Simulation summary

Sn8Si7C [P1], neutral Sn-on-Si antisite (site 7 of 7), 32-atom cell by rSCAN → density of states within about 0.4 eV of the Fermi energy 0.133 states/eV per atom
monoclinic K$_2$AuAgO$_4$ [Pm], Hg dopant on an Ag site (Hg$_{Ag}$), 1 in every 4 substituted by BLYP+D3(BJ) (remark: doubtful: a missing or small moment may come from starting with too little spin, or none) → total spin magnetic moment of the cell 0.000 Bohr magnetons, max. atomic spin moment m$_s$ 0.000 Bohr magnetons
orthorhombic Ca$_3$PbH$_2$ [Cmcm] by HSE06 → computed smallest direct gap 0.524 eV
cubic Cr$_{23}$C$_6$ [Fm$\bar{3}$m], Pb dopant on a Cr site (Pb$_{Cr}$) (4-fold site), 1 in every 23 substituted by LDA (remark: doubtful: it includes the strain energy of another functional's geometry) → energy of substitution 1.91 eV